Computed values

Formula	Symmetry	Theory	Density [g/cm³]	Mean distance to the nearest neighbour [Å]	Lattice constant a [Å]	Lattice constant c [Å]	Mean distance from the Cu site to its 4 nearest neighbours [Å]
rhombohedral BeCu4S4Te	R3m	DFT (r2SCAN)	4.803	2.224	3.610	47.69	2.314